Computed values

Sc3YZn8 (#156) was studied in r2SCAN, where its unscreened free-carrier plasma energy ħω_p equals 3.12 eV, its lowest principal unscreened plasma frequency equals 2.58 eV, its energy of the lowest plasmon mode equals 13.32 eV, its negative of the ratio of the real to the imaginary part of the permittivity at 633 nm equals 0.41, its solar-weighted absorptance of an optically thick sample equals 38 % and its light transmittance τv of a 10 nm layer equals 33 %. CuF4Li2 (#91) was studied in r2SCAN+U, where its ⟨V_Bader⟩(Li) equals 3.0 Å^3, its ⟨V_Bader⟩(Cu) equals 8.8 Å^3 and its ⟨V_Bader⟩(F) equals 14.2 Å^3. Within r2SCAN, Ba5AlRh2O11 (Pnma) is found to have a ⟨V_Bader⟩(Ba) of 23.4 Å^3, a ⟨V_Bader⟩(Al) of 3.4 Å^3, a ⟨V_Bader⟩(Rh) of 10.2 Å^3 and a ⟨V_Bader⟩(O) of 14.4 Å^3. Within r2SCAN, Hf3NbO (Pm-3m) is found to have a real part of the dielectric function at 633 nm of -2.8 and an optical dielectric constant (imaginary part, 633 nm) of 20. Within r2SCAN, SmRhZn (Pnma) is found to have a ρ × λ (worst axis) of 28.9 ×10⁻¹⁶ Ω m². Ni2ZnP (Pnma) was studied in r2SCAN, where its volume equals 11.9 Å³/atom. Within r2SCAN, FeIr3 (Cmmm) is found to have a max. atomic-sphere spin moment ms of 3.26 Bohr magnetons. Within r2SCAN+rVV10, C3H12NNaO8P2 (#2) is found to have an elastic stiffness C44 of 15.1 GPa, an elastic stiffness C55 of 12.7 GPa, an elastic stiffness C66 of 17.2 GPa, an elastic stiffness C14 of 1.7 GPa, an elastic stiffness C15 of 2.3 GPa and an elastic stiffness C16 of -0.2 GPa. Within r2SCAN+rVV10, GeHfTe4 (#36) is found to have a Pugh's ratio B/G of 1.40, a speed of sound (longitudinal) of 2.83 km/s, a transverse elastic wave velocity vt of 1.71 km/s, a mean sound speed of 1.89 km/s, a T_Debye of 182 K and a minimum lattice thermal conductivity κ_min of 0.36 W/(m·K). As4CuPdSr2 (#38) was studied in r2SCAN, where its unscreened free-carrier plasma energy ħω_p equals 4.83 eV, its lowest principal unscreened plasma frequency equals 2.14 eV, its energy of the lowest plasmon mode equals 14.12 eV, its negative of the ratio of the real to the imaginary part of the permittivity at 633 nm equals 0.17, its solar-weighted absorptance of an optically thick sample equals 45 % and its light transmittance τv of a 10 nm layer equals 48 %. Within r2SCAN, CuInZr2 (#123) is found to have a spectral width of the hyperbolic regime of 0.00 eV and an absorptive part ε2 of the interband dielectric function averaged from 800 to 2500 nm of 45. Within r2SCAN, Ge2HfO6 (#15) is found to have a principal EFG component Vzz at the Hf site of -12.8 ×10²¹ V/m², a Hf quadrupolar asymmetry parameter ηQ of 0.63, an unsigned quadrupole coupling constant (QCC) of Hf of 1045 MHz, a highest nuclear quadrupole resonance frequency of hafnium of 215 MHz, a principal EFG component Vzz at the Ge site of 5.11 ×10²¹ V/m² and a Ge quadrupolar asymmetry parameter ηQ of 0.36.